[LAK on r2SCAN geometries] InGaZnO4 quenched into the amorphous state at 3 K ps⁻¹, O atom (bonded to 1 In and 1 Ga at 1.77 to 2.01 Å), sample 7, generated by quenching, no defect introduced (remark: such values missed their lab check; a learned potential made the glass): quadrupole coupling C_Q of ¹⁷O = 4.55 MHz
[HISS] HfO2 [Pca21], vacancy of O, on the O site with 4 Hf neighbours at a mean 2.18 Å, net spin 0 μB at charge +2 and 1 μB at charge +1, in a metastable form at charge +1 (remark: such values missed their lab check): emission width at 0 K (electron capture at charge +2) = 0.50 eV, emission width at 0 K (hole capture at charge +1) = 0.50 eV
[harmonic transition-state theory on optB88-vdW//rev-vdW-DF2] the reaction RuCp2* → Ru(cyclo[CCHCHCHCH])(Cp)* + H* on Ru(0001) precovered with 7.5 NH per nm², 1.59 nm² cell (remark: the same calculation in rev-vdW-DF2 missed its lab check on clean surfaces' barriers; any barrier to entering the layer is left out; may be too fast, as any rise to the separated fragments isn't counted): log10 of the reaction probability per collision from the gas (300 °C, if the layer doesn't block it) = -0.3
[r2SCAN ΔSCF] amorphous ternary oxide containing indium and zinc in a mole ratio of 1 to 3, Zn atom (with a share of the trapped electrons; neighbours O at 1.98, 2.04 and 2.07 Å; nearest metal Zn at 2.60 Å; 1.79 Å from the defect) at an O vacancy (charge 0; the missing O was bonded to 1 In and 3 Zn; nearest metals Zn at 1.8 Å, Zn at 1.8 Å, Zn at 1.8 Å, In at 2.2 Å and Zn at 3.1 Å) (remark: not checked against measurements; a learned potential made the glass; includes a lasting rearrangement of the glass): core-level Zn 2p binding-energy shift (relative to its element's mean in the defect-free film) = 0.16 eV